formula; symmetry; case; measured; functional; result
trigonal B1 Ga1 N1 P1; No. 156; -; -; DFT (r2SCAN); "lattice constant a 3.189 Å; lattice constant c 5.360 Å; density 4.415 g/cm³; mean distance to the nearest neighbour 1.780 Å; shortest distance from N to its first shell of neighbours 1.584 Å; longest distance from N to its first shell of neighbours 1.584 Å"
HfNi2Si2; I4/mmm; -2% uniaxial strain along [001]; -; DFT (r2SCAN); "lattice constant a 3.755 Å; lattice constant c 9.428 Å; density 8.797 g/cm³; mean distance to the nearest neighbour 2.367 Å; shortest distance from Hf to its first shell of neighbours 2.890 Å; longest distance from Hf to its first shell of neighbours 3.013 Å"
LiZnN; F-43m; +1% uniaxial strain along [111]; "unstrained LiZnN (antifluorite type, F-43m): density = 4.61 g/cm³; unstrained LiZnN (C1_b, F-43m): a = 4.877 Å (ordered)"; DFT-PBEsol; "lattice constant a 4.868 Å; density 4.972 g/cm³; mean distance to the nearest neighbour 2.102 Å; shortest distance from Zn to its first shell of neighbours 2.103 Å; longest distance from Zn to its first shell of neighbours 2.123 Å; mean transverse strain -0.241 %"
monoclinic As1 Au1 Te4; No. 12; under 6 GPa pressure; -; DFT (r2SCAN); "lattice constant a 12.45 Å; lattice constant b 4.137 Å; lattice constant c 6.987 Å; density 8.662 g/cm³; mean distance to the nearest neighbour 2.804 Å; shortest distance from Te to its first shell of neighbours 2.785 Å"
monoclinic Se4 Sn2 Ta1 Te2; No. 12; -0.5% biaxial strain parallel to (001); -; rVV10; "lattice constant a 13.97 Å; lattice constant b 3.801 Å; lattice constant c 9.686 Å; density 6.472 g/cm³; mean distance to the nearest neighbour 2.725 Å; shortest distance from Se to its first shell of neighbours 2.641 Å"
cubic Mn1 Ni4 Sc1; No. 216; -; -; DFT (r2SCAN); "lattice constant a 6.729 Å; density 7.296 g/cm³; mean distance to the nearest neighbour 2.508 Å"
tetragonal As2 K1 Ta1; No. 122; +0.8% biaxial strain parallel to (001); -; hybrid DFT (HSE06); "lattice constant a 7.179 Å; lattice constant c 10.63 Å; density 4.484 g/cm³; mean distance to the nearest neighbour 2.689 Å; shortest distance from K to its first shell of neighbours 3.425 Å; longest distance from K to its first shell of neighbours 3.425 Å"
monoclinic Be3 Se1 Te3 Zn1; No. 6; -2% biaxial strain parallel to (100); -; hybrid DFT (HSE06); "lattice constant a 6.969 Å; lattice constant b 3.906 Å; lattice constant c 6.804 Å; density 5.255 g/cm³; mean distance to the nearest neighbour 2.360 Å; shortest distance from Se to its first shell of neighbours 2.300 Å"
Be4Te3Se; Amm2; +3% biaxial strain in the (010) plane; -; hybrid DFT (HSE06); "lattice constant a 4.029 Å; lattice constant b 9.346 Å; lattice constant c 9.666 Å; density 4.542 g/cm³; mean distance to the nearest neighbour 2.370 Å; shortest distance from Be to its first shell of neighbours 2.294 Å"
TiV2Ru; F-43m; at 9 GPa; -; DFT (r2SCAN); "lattice constant a 5.967 Å; density 7.843 g/cm³; mean distance to the nearest neighbour 2.584 Å"
orthorhombic calcium chloride; No. 58; -; a = 6.24, c = 4.2 Å (on the paper's own axes), density = 2.22 g/cm³ (298 K); DFT (r2SCAN); "lattice constant a 6.238 Å; lattice constant b 6.493 Å; lattice constant c 4.158 Å; density 2.188 g/cm³; mean distance to the nearest neighbour 2.745 Å; shortest distance from Ca to another atom 2.745 Å"
orthorhombic Cu2 Sn1 Y2; No. 65; -; -; DFT-PBEsol; "lattice constant a 4.251 Å; lattice constant b 13.53 Å; lattice constant c 3.567 Å; density 6.855 g/cm³; mean distance to the nearest neighbour 2.693 Å"